Simulation summary

According to r2SCAN on HSE06 geometries, gold on the silicon site in 3C-carborundum [No. 216] (3C polytype, charge -2, spin 1/2, about Cs symmetry, nucleus: C with 3 Si at 1.80 to 1.83 Å and 1 Au at 2.14 Å, 3.47 Å from the atom with the most spin, mean of 2 alike) has a N↑ − N↓ in the atom's Voronoi cell of 0.090 electrons.

According to HSE06, an interstitial lithium atom adjacent to lutetium on the hafnium site in m-hafnium dioxide (charge +1, spin 1/2, about C1 symmetry, nucleus: Hf with 7 O at 2.04 to 2.22 Å, 2.14 Å from the atom with the most spin) has a N↑ − N↓ in the atom's Voronoi cell of -0.014 electrons, an atomic s spin population ρs (PAW sphere) of -0.001 electrons, an integrated p spin density inside the atomic PAW sphere of -0.001 electrons and a Nd↑ − Nd↓ in the atom's PAW sphere of -0.014 electrons.

At the PBEsol on HSE06 geometries level, an interstitial nitrogen atom adjacent to substitutional bismuth in elemental silicon (Si) (charge +1, spin 1/2, about Cs symmetry, nucleus: Si with 4 Si at 2.34 to 2.36 Å, 3.73 Å from the atom with the most spin, mean of 2 alike) (remark: sensitive to the k-mesh) shows a N↑ − N↓ in the atom's Voronoi cell of 0.023 electrons.

According to PBEsol on HSE06 geometries, tungsten on the hafnium site adjacent to aluminum on the hafnium site in hafnium zirconate (HfZrO₄) [No. 7] (polar orthorhombic phase, Hf and Zr in alternate (001) planes, charge -2, spin 3/2, about C1 symmetry, nucleus: Hf with 7 O at 2.03 to 2.27 Å, 3.41 Å from the atom with the most spin) has a N↑ − N↓ in the atom's Voronoi cell of 0.013 electrons.